Computed values

PdScLiGe (#216), lutetium substituting for scandium, 25% Lu doping | PBEsol | calculated largest energy gap near the Fermi level: 0.606 eV | calculated occupied-unoccupied gap: 0.606 eV